Simulation summary

Compound; Symmetry; Case; Theory; Result; expt.
MgZn7O8; Amm2; -; HSE06; "calculated largest gap near E_F 2.668 eV; calculated occupied-unoccupied gap 2.668 eV"; -
NiAs-type VP; P63/mmc; -; PBEsol; "unit-cell edge length a 3.094 angstrom; cell parameter along the c axis 6.270 angstrom; ρ_calc 5.234 g cm⁻³; avg. NN distance r_NN 2.377 angstrom; shortest interatomic distance 2.377 angstrom"; a = 3.18, c = 6.22 Å (NiAs type), density 5 g/cm³ (X-ray)
GaAlN2; R-3m; (11-20) surface, 7.4 Å film; PBE; work function φ 4.61 eV; -
Ru2FePb; Fm-3m; -; PBEsol; net magnetic moment μ 1.05 μB per atom; -